| Crystal | Symmetry | Case | Functional | Remark | Result |
|---|---|---|---|---|---|
| ordered Hf<sub>0.5</sub>Ti<sub>0.5</sub>Si<sub>0.5</sub>Ge<sub>0.5</sub> | P2<sub>1</sub>/m | +1.6% biaxial strain in the (001) plane | DFT (r2SCAN) | - | lattice constant a 5.262 Å; lattice constant b 3.753 Å; lattice constant c 7.267 Å; density 8.113 g/cm³; mean distance to the nearest neighbour 2.591 Å; shortest distance from Si to its first shell of neighbours 2.427 Å |
| C<sub>6</sub>H<sub>6</sub>BrN | P2<sub>1</sub>/m | - | r²SCAN+D4 | doubtful: it includes the strain energy of another functional's geometry | energy of formation -0.08 eV/atom |
| Fe<sub>7</sub>AlN<sub>2</sub> | P4/mmm | - | DFT (PBEsol) | - | volume 10.1 Å³/atom |
| Y<sub>2</sub>BiTe | Imma | - | SevenNet-0 (machine-learned potential) | - | transverse speed of sound in a polycrystal 1.438 km/s; elastic Debye temperature 154.5 K |
| BaMn<sub>2</sub>Pb<sub>2</sub> | I4/mmm | on the lattice of BaMn2Sn2 | HSEsol | - | density of states within about 0.2 eV of the Fermi level 0.134 states/eV per atom; largest spin moment on one atom 4.294 μB |
| Mg<sub>3</sub>MoO<sub>6</sub> | R3 | - | DFT (PBEsol) | - | shear modulus (Hill average) 76.39 GPa; Young's modulus (Hill average) 195.8 GPa; elastic constant C11 271.2 GPa; elastic constant C12 111.6 GPa; elastic constant C13 83.99 GPa |
| CaMgCo<sub>4</sub> | F-43m | - | DFT (r2SCAN) | - | density of states within about 0.2 eV of the Fermi level 0.725 states/eV per atom; spin polarisation near the Fermi level -70.18 %; largest spin moment on one atom 1.779 μB |
| ZrNb<sub>3</sub>CrN<sub>5</sub> | Imm2 | - | WC | doubtful: it includes the strain energy of another functional's geometry | energy of formation -1.20 eV/atom |
| Mg<sub>3</sub>HfTi<sub>2</sub>Ag<sub>6</sub> | Cmmm | +1% uniaxial strain along [100] | DFT (r2SCAN) | - | density of states within about 0.4 eV of the Fermi level 0.570 states/eV per atom; spin polarisation near the Fermi level 18.34 %; largest spin moment on one atom 1.100 μB; energy relative to the unstrained cell 0.367 meV/atom; uniaxial stress, positive in tension 0.745 GPa |
| Ti3Nb3C4 | P3m1 | - | DFT (PBEsol) | - | density of states within about 0.2 eV of the Fermi level 0.584 states/eV per atom |
| C<sub>5</sub>H<sub>5</sub>N<sub>3</sub>Te | P-1 | - | DFT (LDA) | doubtful: it includes the strain energy of another functional's geometry | energy of formation 0.01 eV/atom |
| VW<sub>4</sub>S<sub>9</sub>Te | R3m | - | r²SCAN+D3(BJ) | - | volume 18.4 Å³/atom |
| FeGe2 | P42/mnm | - | SevenNet-l3i5 (machine-learned potential) | without LO-TO splitting | top optical phonon 308 cm-1 |
| CrRu<sub>5</sub> | P-62m | - | WC | - | density of states within about 0.2 eV of the Fermi level 0.872 states/eV per atom |
| Cr<sub>5</sub>Co<sub>3</sub> | Cmmm | - | DFT (LDA) | - | density of states within about 0.2 eV of the Fermi level 1.176 states/eV per atom; spin polarisation near the Fermi level 17.36 %; largest spin moment on one atom 0.474 μB |
| CoFe<sub>2</sub>Se<sub>4</sub> | C2/m | - | PET-OMat-S (machine-learned potential) | - | bulk modulus 72 GPa |